Computed values

r2SCAN+U predicts that LiCr$_{2}$O$_{4}$ in #10 has a net magnetization of 0.71 μ_B/atom.
DFT-r2SCAN gives NiCu$_{6}$Zn in #123 a net magnetization of 0.00 μ_B/atom.
r2SCAN+U gives Ba$_{2}$MoF$_{6}$ in #64 an E$_{f}$ of -3.56 eV atom⁻¹.
DFT-r2SCAN gives ZnV$_{2}$O$_{6}$ in #5 a density ρ of 2.21 g/cm3, an energy above the convex hull of competing phases of 42 meV atom⁻¹ and an atomisation energy per atom of 5.38 eV atom⁻¹.
DFT-r2SCAN gives LiRh$_{2}$B$_{2}$ in #70 a mean atomic volume of 13.5 Å3/atom.
DFT-r2SCAN predicts that GdLuO$_{3}$ in #148 has a net magnetization of 0.00 μ_B/atom.
DFT-r2SCAN gives Rb$_{2}$O$_{2}$ in #194 a modulus of rigidity of 14 GPa and a modulus of elasticity in tension of 36 GPa.
r2SCAN+rVV10 gives GdHBr in #166 a maximum local moment m$_{max}$ of 6.90 μB, an abs(P(E$_{F}$)) of 0.0 % and an energy of the lowest non-ferromagnetic order relative to the ferromagnetic state of -29 meV per magnetic atom.
DFT-r2SCAN gives BaAcScHfO$_{6}$ in #82 a net magnetization of 0.00 μ_B/atom.
DFT-r2SCAN predicts that SrHgO2 in P2/c has an E$_{f}$ of -1.83 eV atom⁻¹.
PET-OMAD, anharmonic (SCPH) (on a structure that the potential relaxed and DFT didn't) predicts that Ba$_{2}$Cu$_{4}$Zr$_{3}$S$_{10}$ in #12 (temperature: 300) has a static ω$_{min}$ in the supercell (SCPH, ML potential, T = 300 K) of 22 1/cm, a degree of anharmonicity σ at room temperature from SCPH with a machine-learning potential of 0.30, a vibrational free energy at room temperature from SCPH with a machine-learned potential of -18.1 meV atom⁻¹ and a temperature above which the structure is dynamically stable by SCPH with a machine-learning interatomic potential of 0.0 K.
DFT-r2SCAN predicts that Mg$_{2}$IrGa in #216 has an E$_{f}$ of -0.34 eV atom⁻¹.